First-principles data

NiAs-type SnCu, at 2 GPa / PBEsol+SOC / density of states N(E) averaged over approximately E_F ± 0.2 eV: 0.304 states/eV per atom / average band velocity magnitude at E_F: 11.20 10⁵ m/s
HfNb₂CN₂ (P3̄m1) / DFT (PBEsol) / minimum optical phonon frequency ω_min at the Γ point (imaginary modes negative): 113.0 cm-1 / 300 K lattice-scattering resistivity in the basal plane: 42.01 μΩ-cm / 300 K lattice-scattering resistivity along c: 42.14 μΩ-cm / electron-phonon coupling constant λ: 1.634 / electron mean free path λ (300 K): 1.961 nm
AgCu₂Al (P6̄m2) / r2SCAN meta-GGA / theoretical density: 6.784 g/cc / mean nearest-neighbour distance: 2.453 angstrom / lattice constant a: 3.898 angstrom / c-axis length: 4.872 angstrom / mean Al-site bond distance (CN = 6): 2.538 angstrom
KYSe₂ (R3̄m), on the lattice of KYS2 / PBE0@PBE / calculated lowest direct bandgap: 4.104 eV
TiSiC2 (P-4m2), -2.4% biaxial strain in the (110) plane / PBEsol on HSE06 bands with spin–orbit coupling (remark: doubtful) / p-type carrier mobility at 300 K (orientational average): 117.9 cm2/V·s / 300 K hole mobility in the direction normal to the strained plane: 114.7 cm2/V·s
Hf₂TiB₆ (R3̄m) / PET-OMAD-S (machine-learned potential) / aggregate shear-wave velocity V_S: 4.839 km s⁻¹ / Debye temperature Θ_D from the average sound velocity: 751.1 K
ZnO / PBEsol on HSE06 bands with spin–orbit coupling / spherically averaged electron mobility μ_n (300 K): 300.4 cm2/V·s / 300 K electron mobility parallel to the basal plane: 322.0 cm2/V·s / electron mobility (∥ c, 300 K): 257.2 cm2/V·s [expt.: electron mobility 200 cm²/(V s) (wurtzite, bulk), electron mobility 150 cm²/(V s) (hexagonal, single crystal, 9.3e+16 carriers per cm³, in the basal plane, Hall mobility, hydrothermal, n-type), electron mobility 167 cm²/(V s) (along c)]
cubic AlP / GFN1-xTB (tight binding) / volume per atom: 21.5 Å³ per atom